DFT results

| Compound | Symmetry | Case | Method | Remark | Result |
|---|---|---|---|---|---|
| PtTa<sub>2</sub>Te<sub>6</sub> | C2/m | under 0.5 GPa pressure | r²SCAN+D3(BJ) | - | density of states within about 0.2 eV of the Fermi energy 0.423 states/eV per atom |
| CdI2-type vanadium ditelluride | - | +1.5% (0001) biaxial strain | rev-vdW-DF2 | - | density of states within about 0.2 eV of the Fermi energy 0.840 states/eV per atom; mean Fermi speed 2.327 10⁵ m/s; near-E<sub>F</sub> spin polarization 38.00 %; largest single-site spin moment (m<sub>max</sub>) 1.041 μ_B; E<sub>MAE</sub> (easy axis > 0) -0.270 meV atom⁻¹; magnetocrystalline anisotropy constant K (K > 0 for an easy axis) -1.725 MJ/m³ |
| IrRu<sub>4</sub>Ag | P3m1 | same cell size and shape as IrCo<sub>4</sub>Ag | HISS | - | density of states within about 0.2 eV of the Fermi energy 0.596 states/eV per atom |
| ordered Sn<sub>0.5</sub>Ge<sub>0.5</sub>Si<sub>2</sub>C<sub>2</sub> | Cm | - | OFR2 | - | density of states within about 0.2 eV of the Fermi energy 0.084 states/eV per atom |
| Sr<sub>2</sub>Pd<sub>3</sub>Sb<sub>4</sub> | P-4m2 | - | r2SCAN | - | density of states within about 0.2 eV of the Fermi energy 0.390 states/eV per atom |
| LaAuInGa<sub>2</sub> | Imm2 | - | r2SCAN | - | density of states within about 0.2 eV of the Fermi energy 0.269 states/eV per atom |
| MnCo<sub>7</sub> | Fm-3m | under 9 GPa pressure | r2SCAN | - | density of states within about 0.2 eV of the Fermi energy 0.594 states/eV per atom; near-E<sub>F</sub> spin polarization -54.66 %; largest single-site spin moment (m<sub>max</sub>) 3.276 μ_B |
| MoCu2Al | P4/mmm | - | PBEsol | - | density of states within about 0.2 eV of the Fermi energy 0.290 states/eV per atom; mean Fermi speed 6.371 10⁵ m/s; G<sub>VRH</sub> 83.05 GPa; Young's modulus (Voigt–Reuss–Hill average) 216.3 GPa; stiffness matrix element C11 273.2 GPa; stiffness matrix element C12 131.6 GPa |
| Ti3AuIn2 | P4/mmm | - | PBEsol | - | density of states within about 0.2 eV of the Fermi energy 0.934 states/eV per atom; G<sub>VRH</sub> 60.32 GPa; Young's modulus (Voigt–Reuss–Hill average) 155.2 GPa; stiffness matrix element C11 183.2 GPa; stiffness matrix element C12 80.96 GPa; stiffness matrix element C13 98.08 GPa |
| Co<sub>5</sub>Al<sub>4</sub>Ge | P4/mmm | - | HSE06 | - | density of states within about 0.2 eV of the Fermi energy 0.221 states/eV per atom; near-E<sub>F</sub> spin polarization 12.47 %; largest single-site spin moment (m<sub>max</sub>) 0.985 μ_B |
| tungsten carbide | P6<sub>3</sub>/mmc | - | rSCAN | - | density of states within about 0.2 eV of the Fermi energy 0.276 states/eV per atom; mean Fermi speed 3.668 10⁵ m/s; structural energy difference relative to the P4/nmm form -215.1 meV atom⁻¹ |
| Ta3B4 | Immm | -1.5% uniaxial strain along [001] | PBEsol | - | density of states within about 0.2 eV of the Fermi energy 0.264 states/eV per atom; E<sub>strain</sub> 3.982 meV atom⁻¹; longitudinal stress in uniaxial tension (+) or compression (−) -8.284 GPa |
| Pt<sub>2</sub>AgAuGa<sub>4</sub> | Pm | +1% (010) biaxial strain | PBEsol | - | density of states within about 0.2 eV of the Fermi energy 0.248 states/eV per atom; E<sub>strain</sub> 1.192 meV atom⁻¹; average in-plane stress (σ<sub>xx</sub> + σ<sub>yy</sub>)/2 (tensile > 0) 1.091 GPa |
| B20 chromium monosilicide | - | +3% (110) biaxial strain | vdW-DF | doubtful: the average over energy may be far from the value at the Fermi level itself, and can even change the other way | density of states within about 0.2 eV of the Fermi energy 1.121 states/eV per atom |
| U<sub>2</sub>Pt<sub>2</sub>Sn | P4/mbm | - | HSE06 | - | density of states within about 0.2 eV of the Fermi energy 0.439 states/eV per atom; near-E<sub>F</sub> spin polarization 11.83 %; largest single-site spin moment (m<sub>max</sub>) 1.965 μ_B |
| Sc<sub>3</sub>Zr<sub>3</sub>MnSb<sub>2</sub> | P-62m | under 2 GPa pressure | vdW-DF2 | - | density of states within about 0.2 eV of the Fermi energy 1.297 states/eV per atom |
| RhPd<sub>2</sub>Pt<sub>2</sub> | C2/m | same cell size and shape as RhNi<sub>2</sub>Pt<sub>2</sub> | PBEsol | - | density of states within about 0.2 eV of the Fermi energy 1.552 states/eV per atom |
| BaAu<sub>2</sub>Al<sub>2</sub> | P4/nmm | under 2 GPa pressure | TM | - | density of states within about 0.2 eV of the Fermi energy 0.604 states/eV per atom |
| CsRbCd2Bi2 | P4mm | on the lattice of CsRbMg2Bi2 | HSE06 | - | density of states within about 0.2 eV of the Fermi energy 0.053 states/eV per atom |
| Cu2CoAl2 | I4/mmm | - | optB86b-vdW | - | density of states within about 0.2 eV of the Fermi energy 0.690 states/eV per atom; near-E<sub>F</sub> spin polarization -51.25 %; largest single-site spin moment (m<sub>max</sub>) 1.113 μ_B |
| Cr<sub>6</sub>O | P-31m | - | r²SCAN-L | - | density of states within about 0.2 eV of the Fermi energy 1.111 states/eV per atom |
| ScHfPb | P4/nmm | - | HSE06 | - | density of states within about 0.2 eV of the Fermi energy 0.330 states/eV per atom |
| NbMoCu<sub>3</sub>Al<sub>3</sub> | Pmm2 | uniaxial strain ∥ [001]: -1.2% | LDA | - | density of states within about 0.2 eV of the Fermi energy 0.574 states/eV per atom |
| CoPtPdSi3 | P4mm | - | r2SCAN | - | density of states within about 0.2 eV of the Fermi energy 0.472 states/eV per atom |